Formula; Symmetry; Case; Functional; Remark; Energy of the lowest plasmon for the best-conducting or the mean polarisation [eV]
Li3Cu4Se4; #12; -; r²SCAN+rVV10, for the best-conducting or the mean polarisation; -; 1.60
Ga4Al6Sn; #139; wavelength: 633, thickness: 10; PBE, for the best-conducting or the mean polarisation; -; 14.20
NbPdZn2; Fm-3m; wavelength: 633, thickness: 10; r²SCAN, for the best-conducting or the mean polarisation; -; 16.38
YCr2Si2C; #123; -; r²SCAN, for the best-conducting or the mean polarisation; -; 18.54
ZrCuSiP; P4/nmm; wavelength: 633, thickness: 10; r²SCAN, for the best-conducting or the mean polarisation; -; 18.91
SrLuPt2P2; #164; -; r²SCAN, for the best-conducting or the mean polarisation; above a zero of ε1 at 0.89 eV that is too damped to count; 16.09
AlTi3N2; #194; -; r²SCAN, for the best-conducting or the mean polarisation; above a zero of ε1 at 0.60 eV that is too damped to count; 15.86
NaAcSb2Se; #11; -; r²SCAN+rVV10, for the best-conducting or the mean polarisation; -; 12.25
HfGa5Al2B4; #164; wavelength: 532, thickness: 10; PBEsol, for the best-conducting or the mean polarisation; -; 16.97
BaZn2Si2; #139; -; r²SCAN, for the best-conducting or the mean polarisation; above a zero of ε1 at 0.98 eV that is too damped to count; 12.87
Sr2Pt; Pnma; wavelength: 633, thickness: 10; r²SCAN, for the best-conducting or the mean polarisation; -; 2.79
Pt2AlSn2; #115; wavelength: 633, thickness: 10; PBEsol, for the best-conducting or the mean polarisation; -; 7.26